Computed values

## the aqueous equilibrium [Pt(C2H3O2)(H2O)3]⁺ ⇌ [Pt(C2H3O2)(OH)(H2O)2] + H⁺, ligand, in any protonation state: acetate
ωB97M-V/SMD//B3LYP-D4 with 12 explicit outer waters results
remark: this method missed its lab check; the method's mean absolute error on like measurements is 1.6 log units
pK_a at 25 °C: 1.5
standard Gibbs free energy change for the reaction at 25 °C: 8.7 kJ/mol